Computed values

According to DFT (r2SCAN), a single H atom trapped in an O vacancy in low-density amorphous InGaZnO4 (5.24 g cm⁻³) (charge state 0, H bonded to Ga (1.53 Å) and Zn (2.08 Å), closest O 2.12 Å away from H) (remark: a learned potential made the glass) has a QTAIM charge of H of -0.42 e.